DFT results

With HSE06, we obtain for an I substitutional on S (site 2 of 3) in a sheet of MoVS3Se (5.56% I) a density of states within about 0.4 eV of the Fermi level of 0.256 states/eV per atom. With HSE06, we obtain for the Ru-Cu-Au compound RuCu4Au4 in I4/mmm, tetragonal a density of states within about 0.4 eV of the Fermi level of 0.347 states/eV per atom, a spin polarisation near the Fermi level of -42.58 % and a largest spin moment on one atom of 1.829 μB. With r2SCAN, we obtain for ScCuGe in P-62m a density of states within about 0.4 eV of the Fermi level of 0.189 states/eV per atom. Calculations on Ru3PtNi3Ge4 (ruthenium platinum nickel germanide) in P3m1, trigonal with AM05 yield a density of states within about 0.4 eV of the Fermi level of 0.738 states/eV per atom. Calculations on a Mo substitutional on Ti in Ti-Ni-Al compound TiNi2Al3 in P4/mmm, tetragonal (1 in 4) with HSE06 yield a density of states within about 0.4 eV of the Fermi level of 0.343 states/eV per atom. With r2SCAN, we obtain for the Mg-Mn compound Mg13Mn in C2/m, monoclinic (remark: not the ground state) a density of states within about 0.4 eV of the Fermi level of 0.415 states/eV per atom, a spin polarisation near the Fermi level of -16.19 % and a largest spin moment on one atom of 3.840 μB. Calculations on Y2Co3Ge (yttrium cobalt germanide) in R-3m, rhombohedral with HSE06 yield a density of states within about 0.4 eV of the Fermi level of 0.496 states/eV per atom. With PBEsol, we obtain for a neutral Cu vacancy in AgCu2 in Fd-3m (24-atom cell) a density of states within about 0.4 eV of the Fermi level of 0.318 states/eV per atom.